DFT results

## Ge1 O6 S1 Sr1 (P312)
GW (G0W0@r2SCAN) results
calculated band gap: 6.50 eV

## V5Cu (Cmmm)
DFT-PBEsol results
formation energy: 0.07 eV/atom

## C1 Hf1 Zr3 (Pm-3m)
TM results
volume: 19.4 Å³/atom

## WMo3Te8 (Imm2), +1.5% biaxial strain in the (010) plane
rVV10 results
lowest optical phonon at the zone centre (negative if imaginary): 22.06 cm⁻¹

## Ca1 I1 O6 Rb1 Sr1 (R3)
r2SCAN+D4 results
volume: 16.0 Å³/atom

## Mo1 S4 V1 (Pm), keeping the ZrMoS4 lattice
rVV10 results
lowest optical phonon at the zone centre (negative if imaginary): 140.2 cm⁻¹

## Pt2CoIn (P4/mmm), on the lattice of Pt2AuIn
DFT-HSE06 results
lowest optical phonon at the zone centre (negative if imaginary): 80.49 cm⁻¹

## Ag1 Au1 Ca1 In1 (F-43m)
PET-OMAD-S (machine-learned potential) results
remark: without LO-TO splitting
highest zone-center phonon frequency: 206 cm-1

## C1 Ca1 La2 Sn1 (P4/mmm)
LDA (VWN) results
density of states within about 0.4 eV of the Fermi level: 0.352 states/eV per atom

## Sn1 Sr1 Te2 (R-3m)
PET-MAD-S 1.6 (machine-learned potential) results
formation energy: -1.12 eV/atom

## Pt1 Ti1 Zn1 (Cmcm)
DFT-PBEsol results
lowest optical phonon at the zone centre (negative if imaginary): 61.98 cm⁻¹
electron-phonon coupling constant λ: 0.688
electrons' mean free path at 300 K: 4.254 nm

## Ge1 Li1 Na1 Pb1 S4 (I-4)
DFT-PBEsol results
remark: doubtful: the cell and its end members may not have kept one structure
energy of mixing from Li2PbGeS4 and Na2PbGeS4 in the I-42m structure: -1.773 meV/atom